Computed values

r²SCAN gives MgCdGe2P4 [I-4] (remark: signs depend on the cell's orientation) a piezoelectric charge constant (d14) of 2.1 pC/N, a piezoelectric charge constant (d15) of 0.7 pC/N, a piezoelectric charge constant (d31) of 1.0 pC/N and a piezoelectric charge constant (d36) of 1.4 pC/N.

r²SCAN+U and HSE06 predicts that monoclinic CrMn3MgO8 [Cm] (remark: signs depend on the cell's orientation) has a piezoelectric charge constant (d11) of 0.3 pC/N, a piezoelectric charge constant (d12) of -0.6 pC/N, a piezoelectric charge constant (d13) of -0.2 pC/N, a piezoelectric charge constant (d15) of -2.7 pC/N, a piezoelectric charge constant (d24) of -2.5 pC/N and a piezoelectric charge constant (d26) of -1.0 pC/N.

r²SCAN gives tetragonal Ag2SrBaS2F2 [P4mm] (remark: signs depend on the cell's orientation) a piezoelectric charge constant (d15) of -8.1 pC/N, a piezoelectric charge constant (d31) of -2.0 pC/N and a piezoelectric charge constant (d33) of 2.3 pC/N.

r²SCAN gives trigonal Ir2CaP2 [P3221] (remark: signs depend on the cell's orientation) a piezoelectric charge constant (d11) of 14.8 pC/N and a piezoelectric charge constant (d14) of -11.6 pC/N.

r²SCAN predicts that Hf3Pd4Sb4 [I-42m] (remark: signs depend on the cell's orientation) has a piezoelectric charge constant (d14) of 2.5 pC/N and a piezoelectric charge constant (d36) of 2.5 pC/N.

r²SCAN gives monoclinic MgCu2SiSe2S2 [C2] (remark: signs depend on the cell's orientation) a piezoelectric charge constant (d34) of 4.0 pC/N and a piezoelectric charge constant (d36) of 1.2 pC/N.

r²SCAN+rVV10 and r²SCAN predicts that triclinic GaInZnSe3S [P1] (remark: signs depend on the cell's orientation) has a piezoelectric charge constant (d11) of 0.3 pC/N, a piezoelectric charge constant (d12) of -0.2 pC/N, a piezoelectric charge constant (d13) of -0.1 pC/N, a piezoelectric charge constant (d14) of 4.6 pC/N, a piezoelectric charge constant (d15) of 1.6 pC/N and a piezoelectric charge constant (d16) of 0.3 pC/N.

r²SCAN predicts that monoclinic magnesium iodate (Mg(IO3)2) [P21] (remark: signs depend on the cell's orientation) has a piezoelectric charge constant (d34) of 27.4 pC/N and a piezoelectric charge constant (d36) of -4.3 pC/N.

r²SCAN gives Cu2InAlS4 [I-42m] (remark: signs depend on the cell's orientation) a piezoelectric charge constant (d14) of -6.2 pC/N and a piezoelectric charge constant (d36) of -2.7 pC/N.

PBEsol+U gives triclinic Sc5Cu5O13 [P1] (remark: signs depend on the cell's orientation) a piezoelectric charge constant (d11) of -3.1 pC/N, a piezoelectric charge constant (d12) of 4.5 pC/N, a piezoelectric charge constant (d13) of 4.7 pC/N, a piezoelectric charge constant (d14) of -2.0 pC/N, a piezoelectric charge constant (d15) of 4.8 pC/N and a piezoelectric charge constant (d16) of -7.6 pC/N.

r²SCAN+rVV10 and r²SCAN predicts that triclinic CaAs2S4 [P1] (remark: signs depend on the cell's orientation) has a piezoelectric charge constant (d11) of 4.3 pC/N, a piezoelectric charge constant (d12) of 0.1 pC/N, a piezoelectric charge constant (d13) of -0.5 pC/N, a piezoelectric charge constant (d14) of 14.9 pC/N, a piezoelectric charge constant (d15) of 6.4 pC/N and a piezoelectric charge constant (d16) of -16.2 pC/N.

r²SCAN predicts that changchengite (IrBiS) (remark: signs depend on the cell's orientation) has a piezoelectric charge constant (d14) of -0.6 pC/N.